Simulation summary

- VTiC2 (P4/mmm): r2SCAN meta-GGA bulk elastic modulus 290 GPa
- Ba2LaLuGa2O8 (P21), (021) surface: r2SCAN meta-GGA surface energy 1.03 J/m2
- ZrLaN2 (R-3m): r2SCAN meta-GGA calculated band gap Eg 0.00 eV
- Cs3TaO6 (Fmm2): HSE06 hybrid DFT calculated Eg (direct) 5.14 eV, calculated electronic band gap Eg with SOC included 5.01 eV, crystallographic density Dx 5.02 g/cm^3, energy above the convex hull of competing phases 100 meV atom⁻¹